DFT results

SrAg$_3$Ni$_4$O$_{12}$ (space group No. 204) / r²SCAN+U / shortest Ni–O bond length: 1.95 Å / shortest Ag–O bond length: 2.01 Å / shortest Sr–O bond length: 2.63 Å
Ta$_6$Ni$_{16}$Si$_7$ (space group No. 225) / r2SCAN / shortest Ni–Si bond length: 2.25 Å / shortest Ta–Ni bond length: 2.67 Å
Fe2Cr3O12 (space group P21/c) / r²SCAN+U / shortest Cr–O bond length: 1.63 Å / shortest Fe–O bond length: 1.96 Å
Cs2KPu3O12 (space group R-3m) / r2SCAN / shortest Pu–O bond length: 1.80 Å / shortest K–O bond length: 2.89 Å / shortest Cs–O bond length: 3.08 Å
HfTcRhSn (space group F-43m) / r2SCAN / shortest Hf–Rh bond length: 2.79 Å / shortest Hf–Tc bond length: 2.79 Å / shortest Tc–Sn bond length: 2.79 Å
CsCu$_2$F$_5$ (space group No. 14) / r²SCAN+U / shortest Cu–F bond length: 1.86 Å / shortest Cs–F bond length: 2.94 Å
Ca$_8$NiAg$_2$ (space group No. 12) / r2SCAN / shortest Ca–Ni bond length: 2.76 Å / shortest Ca–Ag bond length: 3.04 Å
KAl$_5$S$_8$ (space group No. 12) / r2SCAN / shortest Al–S bond length: 2.33 Å / shortest K–S bond length: 3.24 Å
Mn$_4$Ni$_{15}$Zn (space group No. 123) / r2SCAN / NN Ni–Ni separation: 2.49 Å / shortest Ni–Zn bond length: 2.49 Å / shortest Mn–Ni bond length: 2.50 Å
Cs$_2$CdBrCl$_3$ (space group No. 71) / r²SCAN+rVV10 / shortest Cd–Cl bond length: 2.61 Å / shortest Cd–Br bond length: 2.72 Å / shortest Cs–Cl bond length: 3.41 Å
RbPbCuCl$_4$ (space group No. 11) / r²SCAN+rVV10 / shortest Cu–Cl bond length: 2.21 Å / shortest Pb–Cl bond length: 2.94 Å / shortest Rb–Cl bond length: 3.18 Å
Ta$_2$PtGa$_3$ (space group No. 194) / r2SCAN / NN Ga–Ga separation: 2.47 Å / shortest Pt–Ga bond length: 2.53 Å / NN Ta–Ta separation: 2.85 Å
Cs$_2$LiAsBr$_6$ (space group No. 225) / r²SCAN+rVV10 / shortest As–Br bond length: 2.65 Å / shortest Li–Br bond length: 2.73 Å / shortest Cs–Br bond length: 3.80 Å
ZrRhPdPt (space group Pmmm) / r2SCAN / shortest Pd–Pt bond length: 2.79 Å / shortest Zr–Rh bond length: 2.79 Å
Ti$_2$Pd$_5$Pt$_5$ (space group No. 12) / r2SCAN / shortest Ti–Pt bond length: 2.70 Å / NN Pt–Pt separation: 2.71 Å / shortest Ti–Pd bond length: 2.71 Å / shortest Pd–Pt bond length: 2.74 Å
Sr2RhPt3Bi4 (space group P-4m2) / r²SCAN+rVV10 / shortest Pt–Bi bond length: 2.69 Å / shortest Rh–Bi bond length: 2.73 Å / shortest Sr–Rh bond length: 3.51 Å